First-principles data

Crystal  Functional  Remark  Result
elementary step N2H4* → 2NH2* on the Mo(321) surface  harmonic transition-state theory on rev-vdW-DF2  this method missed its lab check on barriers  log10 k_fwd (s⁻¹) at 200 °C 12.6; log10 k_fwd (s⁻¹) at 300 °C 12.8; log10 k_fwd (s⁻¹) at 400 °C 12.9; log10 of the reverse rate coefficient in s⁻¹ per surface site at 300 °C, for unit coverages of the reacting species -18.5; reactive sticking coefficient at 300 °C (log10) 0.0
on Ru(10-15), the step Ru(CH2C(CH)CH2)(a) → Ru(a) + CH2C(CH)CH2(a)  harmonic transition-state theory on rev-vdW-DF2  this method missed its lab check on barriers; the barrier may be too low, as DFT didn't follow the whole path  log10 k_fwd (s⁻¹) at 200 °C 7.7; log10 k_fwd (s⁻¹) at 300 °C 8.6; log10 k_fwd (s⁻¹) at 400 °C 9.3; log10 of the reverse rate coefficient in s⁻¹ per surface site at 300 °C, for unit coverages of the reacting species 6.2